First-principles data

Calculations on tetragonal LiCd2GaTe4 [I-42m] with PBEsol+D3(BJ) yield a cell volume per atom of 30.3 Å3/atom. With SevenNet-l3i5+D3(BJ) (machine-learned potential), we obtain for ScNbO4 [I41/amd] (remark: without LO-TO splitting) a highest optical phonon frequency at Γ of 927 cm^-1. With TASK, we obtain for tetragonal K2ZnCl2Br2 [I4/mmm] a calculated E_g (direct) of 4.515 eV. With LDA, we obtain for hexagonal V4InC2As [P-6m2] (remark: doubtful: it includes the strain energy of another functional's geometry) a ΔH_f of -0.53 eV/atom. With HSE06, we obtain for monoclinic Li2PbSnS2Se2 [P2] ((001) biaxial strain, ε = -1.5%) a maximum distance from S to its first-shell neighbors of 2.439 angstrom and a strain along the (001) plane normal of 1.855 %. Calculations on hexagonal Cu6InSn [P-6m2] with SevenNet-l3i5 (machine-learned potential) yield a cell volume per atom of 14.4 Å3/atom. Calculations on monoclinic ordered Mg0.5Hg0.25Zn0.25Te [Pm] with SevenNet-l3i5 (machine-learned potential) yield a cell volume per atom of 33.9 Å3/atom. With r2SCAN, we obtain for rhombohedral Ga4BAs4Sb [R3m] a cell volume per atom of 22.2 Å3/atom. Calculations on CoAuInSb [P-1] with mBEEF (remark: doubtful: it includes the strain energy of another functional's geometry) yield an energy relative to the Pmn21 ordering of 5.613 meV per atom. With PBEsol, we obtain for orthorhombic Nb6Cr5Ni [Immm] (-2.4% strain applied along the [001] axis) a cell volume per atom of 14.2 Å3/atom. Calculations on triclinic C12H4F4Cl2O2 [P-1] (3 GPa) with M06-SX yield a calculated E_g (direct) of 2.619 eV. Calculations on tetragonal NpGa6 [P4/mmm] with PBEsol yield a cell volume per atom of 28.5 Å3/atom. With HSEsol, we obtain for hexagonal TiCrP [P-62m] ((0001) biaxial strain, ε = +1.6%) a density of states within about 0.2 eV of the Fermi energy of 0.300 states/eV per atom, an elastic strain energy of 9.513 meV per atom and a mean in-plane normal stress in the tension-positive convention of 7.683 GPa. With r2SCAN, we obtain for monoclinic ordered Sc0.5In0.25Ga0.25N [Pm] a cell volume per atom of 14.0 Å3/atom. Calculations on rhombohedral Ba2CdB2O6 [R-3m] (at the lattice parameters of Ba2MgB2O6) with r2SCAN yield a calculated E_g (direct) of 4.469 eV. With r²SCAN+D3(BJ), we obtain for orthorhombic carbon ditelluride [Cmce] a lowest ω_opt(Γ) (< 0 if imaginary) of 28.07 cm^-1. With PET-OMat-S (machine-learned potential), we obtain for rhombohedral Pb3Zn2Te5 [R-3m] a ΔH_f of -0.28 eV/atom. With PBEsol, we obtain for rhombohedral YSc2In2N5 [R3m] (+1.5% strain applied along the [0001] axis) an electron effective mass of 0.53 m0. Calculations on monoclinic PdNb2Te6 [C2/m] with HSE06 yield a density of states within about 0.2 eV of the Fermi energy of 0.215 states/eV per atom. With BEEF-vdW, we obtain for trigonal ordered Ga0.5Al0.5P0.5As0.5 [P3m1] ((0001) biaxial strain, ε = -1.5%) (remark: doubtful) an electron effective mass of 0.10 m0. Calculations on rhombohedral ordered In0.8Al0.2Sb0.8As0.2 [R3m] with MACE-MPA-0 (machine-learned potential) yield a C44 of 16.15 GPa, a Hill-averaged Poisson ratio of 0.312, a H_V (empirical estimate) of 2.830 GPa, a polycrystalline longitudinal elastic wave velocity v_l of 3.637 km/s, a S-wave velocity of the polycrystalline material of 1.899 km/s and a Debye temperature Θ_D from the average sound velocity of 196.2 K. Calculations on tetragonal Ta2CrCo [P4/mmm] with r2SCAN yield a Debye temperature Θ_D from the average sound velocity of 326.6 K. Calculations on monoclinic CrTa4ZrB6 [P2/m] with MACE-MPA-0 (machine-learned potential) yield a ΔH_f of -0.47 eV/atom. With SevenNet-l3i5 (machine-learned potential), we obtain for trigonal CaTiSeO6 [P312] (remark: without LO-TO splitting) a highest optical phonon frequency at Γ of 685 cm^-1. Calculations on orthorhombic HfO3 [Cmcm] (biaxially strained by +1% in the (010) plane, cell otherwise fixed) with MS0 yield an optical transition energy (median) of 9.939 eV. Calculations on orthorhombic Mg2ZrTaN4 [Imma] (46% unlike-species pairs, Imma ordering) with r2SCAN yield a ΔH_f of -1.43 eV/atom. Calculations on BaNiO3 [P63mc] (+1.5% biaxial strain in the (0001) plane) with DSH yield a calculated E_gap of 4.05 eV. With SG4, we obtain for tetragonal ordered Sn0.0625Ge0.125Si0.8125 [P-42m] (remark: without LO-TO splitting) a highest optical phonon frequency at Γ of 494 cm^-1. Calculations on rhombohedral CaYPTe [R3m] with PBEsol (remark: without LO-TO splitting) yield a highest optical phonon frequency at Γ of 253 cm^-1. With PBEsol, we obtain for tetragonal NaRuFeP2 [I-4m2] a cell volume per atom of 14.3 Å3/atom. Calculations on monoclinic Na2MgZrSeS3 [Pm] with PBEsol yield a lowest ω_opt(Γ) (< 0 if imaginary) of 72.76 cm^-1. With HLE17, we obtain for HfZr2Se6 [P-31c] (-1% biaxial strain in the (0001) plane) a directionally averaged hole effective mass (harmonic mean) of 0.311 m0.